- (10$\bar{1}$1) grain boundary in ruthenium with sulfur replacing the host atom at the more open site: LDA (CP2K, on a learned potential's structure) GB resistance-area product (RA) 0.648 fΩ m²
- vacancy-containing Mo Σ7(123) boundary (compressed-site atom removed, cell repeated 2 times): PET-MAD (a learned potential) segregation energy per defect -1.12 eV, GB energy 2.39 J m-2, excess volume 0.292 Å
- Ru (10$\bar{1}$5) GB with V_Ru (tight site, 2× cell): PET-MAD (a learned potential) segregation energy per defect -0.882 eV, GB energy 1.98 J m-2, excess volume 0.272 Å
- As substituting for Si in the film (site 1, 3 Ge and 2 Si neighbors) of the amorphous Ti$_{0.50}$(Si,Ge)0.50/Si$_{0.5}$Ge$_{0.5}$ contact (sample 15): PET-MAD (a learned potential, unrelaxed) ΔE$_{seg}$ (bulk reference) -0.25 eV
- Σ = 5 (310) CSL boundary in Cu containing a monovacancy at the site of large atomic volume: PET-MAD (a learned potential) segregation energy per defect 0.17 eV, excess volume 0.923 Å
- a-SiO$_2$ model C with C migrating around site 33 along O-Si(IV)-O (Si-O-Si = 126° and 155°): r2SCAN (CP2K, on a learned potential's structure) reaction energy of the hop 0.772 eV, activation energy for migration 2.85 eV
- a Σ9(114) grain boundary in Mo with C in hole 1: r2SCAN segregation energy per defect -2.64 eV, GB energy 0.107 J m-2, excess volume 0.436 Å
- substitutional gallium impurity at the Si$_{0.5}$Ge$_{0.5}$/amorphous Ti$_{0.33}$(Si,Ge)0.67 junction (sample 4, atomic plane 2, germanium site 4, adjacent to 1 titanium, 3 germanium and 1 silicon atoms): PET-MAD (a learned potential, unrelaxed) ΔE$_{seg}$ (bulk reference) -0.493 eV
- C substituting for Ge in the amorphous Ti$_{0.50}$(Si,Ge)0.50 contact film on Si$_{0.5}$Ge$_{0.5}$ (site 17 with 5 Ti, 1 Ge and 3 Si neighbors, wide sample 3): a tunnelling model on r2SCAN (VASP, relaxed) log₁₀(ρ$_c$ in Ω·cm²) -9.01
- Be hopping along O-Ge(for Si⁴⁺)-O at a Si(110)/SiO2 interface, model B (around 8: Si-O-Si 129° and 139°) at +1.9% strain: HSE06 reaction energy of the hop -0.0238 eV, activation energy for migration 0.96 eV
- single Ga jump along O-Si-O (central Si in the +4 oxidation state) at the SiO$_2$-on-Si(001) interface (model A, site no. 20, Si-O-Si bond angles 144° and 132°): PET-MAD (a learned potential) reaction energy of the hop -0.614 eV, activation energy for migration 0.112 eV
- O$_2$ on a Re monolayer on Ir(111) under -3.6% strain with 3/4 ML of preadsorbed O: the mean of r2SCAN and BEEF-vdW O$_2$ dissociation barrier 0.41 eV, O$_2$ adsorption energy (dissociative) -5.02 eV
- the insertion of GeH2 into H3Ge-OH: OrbMol (a learned potential, on PBE0 structures) binding energy of the pre-reaction complex 68.15 kJ/mol, ΔE‡_ins -18.89 kJ/mol, net energy change from reactants to products -174.89 kJ/mol
- substitutional In on Si site 1 (1 Ge and 3 Si neighbors) in layer 2 of the a-Ti$_{0.33}$(Si,Ge)0.67/Si$_{0.5}$Ge$_{0.5}$ interface (sample 4): HSE06 + spin-orbit coupling ΔE$_{seg}$ (bulk reference) -1.26 eV, n-SBH change 0.230 eV
- oxygen on a monolayer of Pt on Pd(111): BEEF-vdW (Quantum ESPRESSO) E$_{ads}$(O) at 1/4 ML -1.04 eV, O adsorption energy (θ = 1/4 → 1/2 ML) -0.457 eV, energy of adsorption of additional oxygen from 1/2 up to 1 monolayer coverage 0.533 eV, surface-normal vibrational wavenumber of O at 1/4 ML 432 1/cm
- amorphous Ti$_{0.33}$Si$_{0.67}$ contact on Si (sample 1) with P in place of the Si atom at site 1 in the film (adjacent to 2 Ti and 3 Si): PET-MAD (a learned potential, unrelaxed) ΔE$_{seg}$ (bulk reference) -0.708 eV
- tungsten Σ5(310) boundary with an interstitial sulfur impurity at site #1: LDA (SIESTA, unrelaxed, minimal basis) GB resistance-area product (RA) 0.7166 fΩ m²
- Si hopping along Si¹⁺-O-Si⁴⁺ at a Si(110)/SiO2 interface, model A (across 8: Si-O-Si 135°) at -0.1% strain: PET-MAD (a learned potential) formation energy referenced to the atom in crystalline Si 2.57 eV, activation energy for migration 1.83 eV
- As for Si in plane 2 (site 2, with 1 Ti and 4 Si as neighbours) at a contact of amorphous Ti0.50Si0.50 on Si, sample 26: r2SCAN (VASP, relaxed) ΔE$_{seg}$ (bulk reference) -0.397 eV, n-SBH change -0.0519 eV, V$_{doped}$ − V$_{undoped}$ 4.13 Å³
- B for Si in plane 4 (site 1, with 4 Si as neighbours) at a contact of amorphous Co0.50Si0.50 on Si, sample 3: a tunnelling model on HSE06 + spin-orbit coupling log₁₀(ρ$_c$ in Ω·cm²) -9.40
- P for Si in plane 2 (site 4, with 1 Ni and 4 Si as neighbours) at a contact of amorphous Ni0.50Si0.50 on Si, sample 2: r2SCAN (VASP, relaxed) ΔE$_{seg}$ (bulk reference) -0.598 eV, n-SBH change -0.292 eV, V$_{doped}$ − V$_{undoped}$ 0.506 Å³
- a Σ19(116) grain boundary in Cu with C in hole 1 and C for its roomy atom and its tight atom taken out: PET-MAD (a learned potential) segregation energy per defect -1.15 eV, GB energy -0.141 J m-2, excess volume 0.524 Å
- Sb substituting for Si in plane 3 (site 3, 4 Si neighbors) at the a-Ni$_{0.50}$Si$_{0.50}$/Si interface, sample 4: PET-MAD (a learned potential, unrelaxed) ΔE$_{seg}$ (bulk reference) -0.199 eV
- Sb hop along Si²⁺-O-Si²⁺ at SiO$_2$/Si(001) (interface model A, across site 14, ∠Si-O-Si = 142°, ε = -1.4%): HSE06 (VASP, on relaxed structures) formation energy referenced to the atom in crystalline Si 2.62 eV, activation energy for migration 0.232 eV